Calculated properties

- Ta₃Ru₈Al₃Sn₂ in R3̄m: r²SCAN+rVV10 shear modulus of elasticity 134 GPa, elastic modulus 342 GPa
- Ca₁₅Mg₆Sb₄As₂S₁₂ in C2/m: r²SCAN+rVV10 shear modulus of elasticity 31 GPa, elastic modulus 77 GPa
- Mg3GeS4 in Pm-3m: r²SCAN+rVV10 shear modulus of elasticity 55 GPa, elastic modulus 133 GPa
- Li₂HgGeTe₄ in I4̄2m: r²SCAN+rVV10 shear modulus of elasticity 11 GPa, elastic modulus 30 GPa